Simulation summary

We ran LAK on 3R-tantalum disulfide (-1% uniaxial deformation along [0001]) and found that its near-Fermi-level density of states (DOS, window half-width ≈ 0.2 eV) is 0.729 states/eV per atom and its average band velocity magnitude at EF is 2.734 10⁵ m/s. When tetragonal KNaSeO4 (I-4) is calculated with PBEsol, the second-order elastic constant C33 is 24.75 GPa, the second-order elastic constant C44 is 4.24 GPa, the Voigt-Reuss-Hill Poisson ratio ν_VRH is 0.394, the longitudinal wave speed cL in a polycrystal is 3.633 km s⁻¹, the aggregate shear-wave velocity VS is 1.521 km s⁻¹ and the θD from elastic constants is 187.2 K. We ran PBEsol on Rb4SSe (R-3m) and found that its effective mass of electrons is 0.32 m_e. When monoclinic In5N2AsSb2 (Cm) is calculated with HSE06, the atomic volume is 24.4 Å³/atom. We ran HSE06 on Sc2GaAl3P6 (P31m) and found that its atomic volume is 22.4 Å³/atom. We ran HSE06 on monoclinic Ga2In2S5Se (C2) (uniaxial ε_[100] = -4.5%, ε⊥ = 0) and found that its lowest optical phonon frequency at Γ (imaginary shown as negative) is 59.03 cm⁻¹. When tetragonal RbKH2F4 (I422) (at a pressure of 2 GPa) is calculated with HSE06, the computed VBM–CBM gap is 9.30 eV. We ran r2SCANh on SiSn (P63mc) (-2% biaxial strain in the (0001) plane) and found that its computed Eg (direct) is 1.452 eV, its strain energy is 11.04 meV per atom and its average in-plane stress (tensile positive) is -3.375 GPa. When hexagonal Ni3SbSn2 (P6/mmm) is calculated with PBEsol, the near-Fermi-level density of states (DOS, window half-width ≈ 0.2 eV) is 0.664 states/eV per atom, the polycrystalline shear modulus in the Voigt-Reuss-Hill approximation is 55.21 GPa, the isotropic Young's modulus in the Voigt–Reuss–Hill (VRH) scheme is 144.8 GPa, the second-order elastic constant C11 is 193.4 GPa, the second-order elastic constant C12 is 100.2 GPa and the second-order elastic constant C13 is 87.16 GPa. When rhombohedral Al3Pt4La (R-3m) (+2.25% equibiaxial strain in (11-20)) is calculated with rev-vdW-DF2, the near-Fermi-level density of states (DOS, window half-width ≈ 0.2 eV) is 0.275 states/eV per atom. We ran LDA on B3As2Sb (Imm2) (+3% uniaxial strain along [010]) and found that its atomic volume is 15.0 Å³/atom. When cubic RhPSe (P213) is calculated with LDA, the atomic volume is 15.8 Å³/atom.